Calculated properties

We ran DFT-PBEsol on polar orthorhombic (Pca21) Hf0.5Zr0.5O2 with Sr on 6.25% of the cation sites and compensating vacancies on 3.12% of the O sites (clamped to the polar phase's (001) plane at 0% biaxial strain, in its own lowest orientation, one quasi-random Hf15Zr15Sr2O62 cell) (remark: not checked against measurements) and found that its energy relative to the polar Pca21 film is 0.0 meV per formula unit.

We ran binary-encounter-Bethe (BEB) theory on G0W0 levels//ωB97X-D3(BJ) on gaseous Cu(N2) (name: (dinitrogen)copper) (remark: not checked against measurements) and found that its electron-impact ionization rate coefficient (Maxwellian electrons, kT = 2 eV) is 6.9e-16 m³/s, its electron-impact ionization rate coefficient (Maxwellian electrons, kT = 3 eV) is 3.5e-15 m³/s, its electron-impact ionization rate coefficient (Maxwellian electrons, kT = 5 eV) is 1.5e-14 m³/s and its electron-impact ionization rate coefficient (Maxwellian electrons, kT = 10 eV) is 6.1e-14 m³/s.

We ran DFT-r2SCAN on BZO (110) (No. 221) (cubic perovskite structure, 17.8 Å slab, relaxed in the 1×1 cell, a cut that shares one atomic plane's atoms between the two sides, with O outermost on both sides, for the O atom 2.35 Å below the outermost atom) and found that its outward displacement from the bulk site is 0.16 Å, its lateral displacement from the bulk site is 0.20 Å, its Bader charge is -1.41 e and its shortest O-Zr distance is 2.068 Å.

When SiH2I2 adsorbed on Ge(100)-(2×1), with one OH and one H on each dimer, and every OH on the same side of the row (coverage 0.78 per nm², intact) is calculated with r²SCAN+rVV10 (remark: not checked against measurements; at best metastable, as a reacted form is lower in r2SCAN+rVV10), the adsorption energy (negative if bound) is -0.65 eV.

We ran r²SCAN ΔSCF on r²SCAN+rVV10 geometries on a Ti atom (bonded to 4 Br, and to N of the surface) of intact adsorbed TiBr4 on clean (100) surface of TiN (coverage 0.86 per nm²) (remark: its lab check passed, but had no case like this; its calibration, in a metal, may not carry over; less sure for a transition metal in a compound) and found that its core-level Ti 2p3/2 binding energy (from the Fermi level, calibrated to one measured line) is 454.73 eV.

We ran r²SCAN ΔSCF on r²SCAN+rVV10 geometries on a surface Ge atom (bonded to 2 Ge; 0.4 Å above the adsorbate-free surface's top heavy atom) beside intact adsorbed CH2 on H:Si₀.₅Ge₀.₅(100)-(2×1) with both atoms of every dimer singly H-terminated (coverage 0.82 per nm²) (remark: one random arrangement of the alloy; partly dissociated, with a bond stretched by over 18%; a 3p hole stands in for the 3d one; at best metastable, as a reacted form is lower; a bond of the surface opens) and found that its initial-state part of the Ge 3d5/2 shift (relative to the substrate's own line) is 0.13 eV and its final-state (screening) part of the Ge 3d5/2 shift (relative to the substrate's own line) is -0.02 eV.

When the Li-Ti pair (Li_Ga–Ti_Ga) in monoclinic gallia (charge +2, spin 3/2, on the Ga site with 4 O at a mean 1.84 Å and the Ga site with 6 O at a mean 2.00 Å, about Cs symmetry, nucleus: Ti with 6 O at 1.88 to 2.13 Å, part of the defect, 3.65 Å from the atom with the most spin) is calculated with PBEsol on HSE06 geometries (remark: transition-metal guests' couplings missed their lab check; the ground state is unsure), the isotropic ⁴⁷Ti hyperfine coupling a is 0.07 MHz and the axial ⁴⁷Ti hyperfine coupling b (A∥ = a + 2b) is -0.04 MHz.

We ran TASK on near-interfacial O_i defect in an a-Al₂O₃/a-SiO₂ stack (5.6 Å into the amorphous SiO2 from interface 1, bonded to 1 O + 1 Si at charge +1, bonded to 2 Si at charge -2) (remark: one site in one model; shallow levels aren't counted) and found that its stable charge with the Fermi level at the VBM of amorphous Al2O3 is 0.00 e and its stable charge with the Fermi level at the CBM of amorphous Al2O3 is -2 e.

We ran r²SCAN+rVV10 on wurtzite-structure GaN containing 8.33 at.% calcium and 8.33 at.% zirconium relative to total cations ((0001) film at 0% biaxial strain, one quasi-random Ga40Ca4Zr4N48 cell) and found that its mean Bader charge of N is -1.69 e.

We ran DFT-r2SCAN on an O atom (bonded to 2 In and 1 Ga; to 2 In and 2 Ga without the defect; 1.95 Å from the defect) at an O vacancy (charge +2; the missing O was bonded to 1 In and 2 Ga; nearest metals In at 2.0 Å, Ga at 2.3 Å, Ga at 2.5 Å, Ga at 3.5 Å and Ga at 3.7 Å) in amorphous 2:3:1 indium-gallium-zinc oxide (remark: not checked against measurements; a learned potential made the glass; includes a lasting rearrangement of the glass; without the cell's charged background, about 0.2 eV higher per unit of positive charge; with the core hole its sign may differ) and found that its initial-state O 1s binding-energy shift (relative to its element's mean in the defect-free film) is -0.24 eV and its initial-state O 1s binding-energy shift (relative to the same atom without the defect) is -0.10 eV.

We ran r²SCAN molecular dynamics on a PKA on the B sublattice of boron nitride (No. 216) (bonded to 4 N, 184-atom cell at 0 K, kicked along [0.34 0.92 -1], 49° from pointing at a bonded neighbour, on a line that passes 0.6 Å from the B atom 2.5 Å ahead) (remark: not checked against measurements; from the kinematics of one head-on collision with a free atom) and found that its minimum Xe ion energy to give the threshold recoil (for any lasting damage) is 252 eV and its minimum electron energy to give the threshold recoil (for any lasting damage) is 275 keV.

We ran DD-PBE0 on HSE06 geometries on the Al-La pair (Al_Zr–La_Zr) in hafnium zirconate (No. 7) (polar orthorhombic phase, Hf and Zr in alternate (001) planes, charge -1, spin 1/2, about C1 symmetry, nucleus: Zr with 7 O at 2.06 to 2.22 Å, 2.15 Å from the atom with the most spin) (remark: this charge is never the stable one) and found that its quadrupole coupling eQVzz/h of ⁹¹Zr is -15.1 MHz and its net spin on the atom (in its Voronoi cell) is -0.008 electrons.

We ran ωB97M-V//ωB97X-D3(BJ) on the product-side complex of the gas-phase protolysis Sc(N(CH₃)₂)3 + N₂H₄ = Sc(N(CH₃)₂)2(NH₂NH) + HN(CH₃)₂ (singlet) (remark: not checked against measurements) and found that its enthalpy at 298 K relative to the separated reactants is -162.1 kJ/mol.

When a Zn atom (bonded to 4 O; 3.97 Å from the defect) at interstitial H (charge -1; as H on metal; nearest metals Zn at 1.8 Å, In at 1.8 Å, Zn at 3.2 Å, Ga at 3.4 Å and Ga at 3.7 Å) in amorphous 4:1:1 indium-gallium-zinc oxide is calculated with DFT-r2SCAN (remark: not checked against measurements; a learned potential made the glass; usually not the lowest form at this charge; includes a lasting rearrangement of the glass; without the cell's charged background, about 0.2 eV higher per unit of positive charge; with the core hole its sign may differ), the initial-state Zn 1s binding-energy shift (relative to its element's mean in the defect-free film) is 0.30 eV and the initial-state Zn 1s binding-energy shift (relative to the same atom without the defect) is 0.01 eV.

When a germanium vacancy close to the interface between SiO₂ and Si₀.₇₅Ge₀.₂₅(110) strained to the Si lattice constant (2.6 Å into the Si0.75Ge0.25 from interface 2, at a site bonded to 4 Si) is calculated with DFT-HSE06 (remark: one site in one model), the net spin moment (charge state -1) is 1 μB, the shortest distance across the vacancy, Si-Si (charge state -1) is 2.58 Å and the largest Hirshfeld spin of one atom, on Si (charge state -1) is 0.33 μB.

We ran DFT-HSE06 on Fe in an interstitial position (Feᵢ) in alpha-aluminium oxide (net spin 2 μB at charge +4 and 1 μB at charge +3) (remark: an unsure charge correction; such barriers missed their lab check, and real ones can be far lower) and found that its classical capture barrier from the configuration-coordinate curves (hole capture at charge +3) is 0.17 eV and its Marcus capture barrier (hole capture at charge +3) is 0.17 eV.